| compound | system | functional | ground-state q_Bader(Pb) [e] |
|---|---|---|---|
| OZn | Pb_Zn, charge +2, atom: Pb with 4 O at 2.09 to 2.11 Å, part of the defect | r2SCAN meta-GGA | 1.89 |